- ordered Hf0.5Zr0.5O2 in Pc, monoclinic, Sr atom occupying a Hf lattice site next to a La atom occupying a Zr lattice site, polar orthorhombic phase, Hf and Zr in alternate (001) planes, charge 0, spin 1/2, about C1 symmetry, nucleus: Sr with 8 O at 2.31 to 3.11 Å, part of the defect, 5.73 Å from the atom with the most spin: HSE06 hybrid DFT (remark: the defect's images may have set the spin's place) CQ(⁸⁷Sr) -48.7 MHz, ηQ 0.84, spin-up minus spin-down electron count in the atom's Voronoi cell 0.000 electrons